DFT results

Calculations on La3Ag2Al (space group P4/mmm) with r²SCAN yield a bare conduction-electron plasma energy Ep of 3.44 eV, a lowest of the three principal unscreened plasma energies of 2.84 eV, an energy of the lowest plasmon mode of 11.15 eV, a plasmonic quality factor −ε1/ε2 at 633 nm of 0.38, an opaque-surface solar absorptance α_sol of 40 % and a T_vis of a 10 nm film of 30 %. With r²SCAN, we obtain for clathrate-II Na₂RbGe₁₇ a bare conduction-electron plasma energy Ep of 2.77 eV, an energy of the lowest plasmon mode of 1.36 eV, an above-plasmon transparency window width of 0.00 eV, an opaque-surface solar absorptance α_sol of 56 %, a T_vis of a 10 nm film of 38 % and an interband ε2 averaged over 800–2500 nm of 12.